At the PBE0-D3(BJ) level, the gas-phase reaction ZrBr4 → ZrBr3 + Br (remark: not checked against measurements) shows a bond dissociation enthalpy at 298 K of 405.1 kJ mol⁻¹ and an entropy of reaction at 298 K and 1 bar of 148 J/(mol K).

At the ωB97M-V//PBE0-D3(BJ) level, the gas-phase reaction InH3(NHMe2) → InH3 + HNMe2 (remark: this method missed its lab check) shows a bond dissociation enthalpy at 298 K of 88.5 kJ mol⁻¹, a reaction free energy at 298 K and 1 bar of 48 kJ mol⁻¹, a reaction free energy at 500 K and 1 bar of 19 kJ mol⁻¹ and a reaction free energy at 700 K and 1 bar of -8 kJ mol⁻¹.

At the ωB97M(2)//PBE0-D3(BJ) level, the gas-phase reaction SiH3(Me-amd) → SiH2(Me-amd) + H (Me-amd: N,N'-dimethylacetamidinato) shows a bond dissociation enthalpy at 298 K of 385.5 kJ mol⁻¹.

According to ωB97M(2)//PBE0-D3(BJ), the gas-phase reaction Mo(iPr)F5 → MoF5 + iPr has a bond dissociation enthalpy at 298 K of 115.3 kJ mol⁻¹.

At the r2SCAN-D4//PBE0-D3(BJ) level, the gas-phase reaction AlMe2Cl(OH2) → AlMe2Cl + H2O (remark: this method missed its lab check) shows a bond dissociation enthalpy at 298 K of 84.0 kJ mol⁻¹.

At the r2SCAN-D4//PBE0-D3(BJ) level, the gas-phase reaction ZnMe(StBu) → ZnMe + StBu (remark: not checked against measurements) shows a bond dissociation enthalpy at 298 K of 329.4 kJ mol⁻¹.

At the PBE0-D3(BJ) level, the gas-phase reaction Ta(SiMe3)Cl4 → TaCl4 + SiMe3 (remark: not checked against measurements) shows a bond dissociation enthalpy at 298 K of 194.4 kJ mol⁻¹ and an entropy of reaction at 298 K and 1 bar of 181 J/(mol K).

According to ωB97M-V//PBE0-D3(BJ), the gas-phase reaction SiH3(OtBu) → SiH3 + OtBu (remark: not checked against measurements) has a bond dissociation enthalpy at 298 K of 464.3 kJ mol⁻¹, a reaction free energy at 298 K and 1 bar of 416 kJ mol⁻¹, a reaction free energy at 500 K and 1 bar of 381 kJ mol⁻¹ and a reaction free energy at 700 K and 1 bar of 347 kJ mol⁻¹.

According to PBE0-D3(BJ), the gas-phase reaction BMe2(NMe2) → BMe(NMe2) + Me (remark: not checked against measurements) has a bond dissociation enthalpy at 298 K of 413.0 kJ mol⁻¹ and an entropy of reaction at 298 K and 1 bar of 166 J/(mol K).

At the ωB97M(2)//PBE0-D3(BJ) level, the gas-phase reaction InH3(py) → InH3 + pyridine (py: pyridine) (remark: this method missed its lab check) shows a bond dissociation enthalpy at 298 K of 84.3 kJ mol⁻¹.

According to ωB97M-V//PBE0-D3(BJ), the gas-phase reaction SbMe2(OiPr) → SbMe2 + OiPr (remark: not checked against measurements) has a bond dissociation enthalpy at 298 K of 295.2 kJ mol⁻¹, a reaction free energy at 298 K and 1 bar of 242 kJ mol⁻¹, a reaction free energy at 500 K and 1 bar of 205 kJ mol⁻¹ and a reaction free energy at 700 K and 1 bar of 167 kJ mol⁻¹.

According to r2SCAN-D4//PBE0-D3(BJ), the gas-phase reaction MoI → Mo + I has a bond dissociation enthalpy at 298 K of 243.8 kJ mol⁻¹.

According to PBE0-D3(BJ), the gas-phase reaction BMe2(NMe2) → BMe2 + NMe2 (remark: not checked against measurements) has a bond dissociation enthalpy at 298 K of 497.4 kJ mol⁻¹ and an entropy of reaction at 298 K and 1 bar of 199 J/(mol K).

According to CCSD(T)//PBE0-D3(BJ), the gas-phase reaction PbH2 → PbH + H (remark: spin-orbit coupling is treated only roughly) has a bond dissociation enthalpy at 298 K of 210.3 kJ mol⁻¹.

According to r2SCAN-D4//PBE0-D3(BJ), the gas-phase reaction Zn(acac)2(AsH3) → Zn(acac)2 + AsH3 (acac: acetylacetonato) (remark: not checked against measurements; a ligand is only loosely held) has a bond dissociation enthalpy at 298 K of 10.8 kJ mol⁻¹.

According to ωB97M-V//PBE0-D3(BJ), the gas-phase reaction SiHMe3 → SiHMe2 + Me has a bond dissociation enthalpy at 298 K of 390.3 kJ mol⁻¹, a reaction free energy at 298 K and 1 bar of 339 kJ mol⁻¹, a reaction free energy at 500 K and 1 bar of 304 kJ mol⁻¹ and a reaction free energy at 700 K and 1 bar of 270 kJ mol⁻¹.

At the r2SCAN-D4//PBE0-D3(BJ) level, the gas-phase reaction P(vinyl)Cl2 → PCl2 + vinyl (remark: not checked against measurements) shows a bond dissociation enthalpy at 298 K of 300.6 kJ mol⁻¹.

According to CCSD(T)//PBE0-D3(BJ), the gas-phase reaction NbCl4(OEt) → NbCl4 + OEt (remark: not checked against measurements) has a bond dissociation enthalpy at 298 K of 334.1 kJ mol⁻¹.

At the ωB97M(2)//PBE0-D3(BJ) level, the gas-phase reaction Zr(NMe2)(OiPr)3 → Zr(OiPr)3 + NMe2 (remark: not checked against measurements) shows a bond dissociation enthalpy at 298 K of 358.5 kJ mol⁻¹.

At the ωB97M-V//PBE0-D3(BJ) level, the gas-phase reaction LaCp2(SMe) → LaCp2 + SMe (remark: not checked against measurements) shows a bond dissociation enthalpy at 298 K of 372.7 kJ mol⁻¹, a reaction free energy at 298 K and 1 bar of 330 kJ mol⁻¹, a reaction free energy at 500 K and 1 bar of 298 kJ mol⁻¹ and a reaction free energy at 700 K and 1 bar of 267 kJ mol⁻¹.

At the CCSD(T)//PBE0-D3(BJ) level, the gas-phase reaction Ir(allyl)(CO)3 → Ir(CO)3 + allyl (remark: not checked against measurements; the program warned about an electronic state) shows a bond dissociation enthalpy at 298 K of 276.9 kJ mol⁻¹.

According to r2SCAN-D4//PBE0-D3(BJ), the gas-phase reaction AlH2(OiPr) → AlH(OiPr) + H (remark: not checked against measurements) has a bond dissociation enthalpy at 298 K of 335.9 kJ mol⁻¹.

According to ωB97M-V//PBE0-D3(BJ), the gas-phase reaction SbCl2(SH) → SbCl2 + SH (remark: not checked against measurements) has a bond dissociation enthalpy at 298 K of 251.3 kJ mol⁻¹, a reaction free energy at 298 K and 1 bar of 208 kJ mol⁻¹, a reaction free energy at 500 K and 1 bar of 178 kJ mol⁻¹ and a reaction free energy at 700 K and 1 bar of 148 kJ mol⁻¹.

According to ωB97M(2)//PBE0-D3(BJ), the gas-phase reaction Li(dmap) → Li + dmap (dmap: 1-dimethylamino-2-propoxo) (remark: not checked against measurements) has a bond dissociation enthalpy at 298 K of 415.4 kJ mol⁻¹.